AM05 gives As substituting for Si (6-fold site) in Pt2Si3 (space group P63/mmc) (1 in 24) (remark: doubtful: it includes the strain energy of another functional's geometry) a ΔE_sub of 0.66 eV. PET-OMat-S (machine-learned potential) gives the point defect Al_In (12-fold site) in Sc3Rh2In4 (space group P-6, hexagonal) (1 in 12) a ΔE_sub of -0.44 eV.